Simulation summary

## KYb(C₂O₄)₂·4H₂O (C2/c)
r²SCAN+rVV10 results
volume: 10.6 Å³ per atom

## La2PtZn3 (Pmm2)
DFT-r2SCAN results
states at Fermi level with spin-orbit coupling: 0.66 per eV per atom
cohesive energy with spin-orbit coupling: 3.54 eV/atom